Calculated properties

Within BLYP, the (001) surface of tetragonal RhGa₄ (space group P4̄2₁c) (9.7 Å slab) (remark: doubtful) is found to have a density of states within about 0.2 eV of the Fermi energy of 0.290 states/eV per atom.

The (001) surface of ScSi (space group Pnma) (7.9 Å film) was studied in PBEsol, where its density of states within about 0.2 eV of the Fermi energy equals 0.881 states/eV per atom.

The (100) surface of PtCu2Al (space group I-4m2) (7.5 Å film) was studied in EAM (force field), where its surface energy γ equals 1.83 J m-2.

Within r²SCAN+rVV10, P_O (site 2 of 8) in monoclinic ordered Hf₀.₇₅Zr₀.₂₅O₂ (space group Pm) (on 1 of 16 sublattice sites) is found to have a total magnetization of the cell of 1 μ_B and a maximum site-projected spin moment of 0.421 μ_B.

Within optB86b-vdW, the (11-20) surface of CoWP2 (space group P63/mmc) (8.2 Å film) is found to have a density of states within about 0.2 eV of the Fermi energy of 0.679 states/eV per atom.

Within r2SCAN, the (112̄0) surface of rhombohedral AgZn₂Ga (space group R3m) (5.8 Å slab) (remark: doubtful) is found to have a work function Φ of 4.30 eV.

Within v2-sregTM, Tiᵢ (q = 0) in cubic spinel CdIn₂O₄ (28-atom host supercell) is found to have a calculated energy of the lowest unoccupied state relative to the highest occupied state of 0.000 eV.

Ni_Al (site 3 of 3) in tetragonal Ag₄Al₃ (space group I4mm) (on 1 of 15 sublattice sites) was studied in r2SCAN, where its ΔE_sub equals -1.10 eV.

Within HSE06, Rb5SrK2Zn4Ge4 (space group P1) (middle pair) is found to have a calculated energy of the lowest unoccupied state relative to the highest occupied state of 0.000 eV.

Si substituting for Ru in RuB2 (space group Pmmn) (1 in 8) was studied in LDA, where its density of states within about 0.4 eV of the Fermi energy equals 0.266 states/eV per atom.

Within BEEF-vdW, monoclinic Sr₄Pt₂Cu₆PbAs₇ (space group C2) (near pair) (remark: doubtful: it includes the strain energy of another functional's geometry) is found to have an energy change ΔE on forming the pair from isolated defects of -0.067 eV.

Oᵢ (q = 0) in orthorhombic Ti₄NiAgAl₆ (space group Imm2) (24-atom host supercell) was studied in HISS, where its density of states within about 0.4 eV of the Fermi energy equals 0.370 states/eV per atom.